First-principles data

In5GaSe3S3 in P3m1, No. 156 (+2.25% biaxial strain in the (0001) plane) was studied in HSE06+D3(BJ), where its V/N equals 26.7 Å³ per atom.
Within r²SCAN, SrAu4P2 in R-3m, No. 166 is found to have a crystal density of 11.10 g/cm^3, an average nearest-neighbor distance ⟨dNN⟩ of 2.636 Å, a length of lattice vector a of 4.453 Å, a cell length c of 24.50 Å and a d_avg (Au site to first-shell neighbours) of 2.854 Å.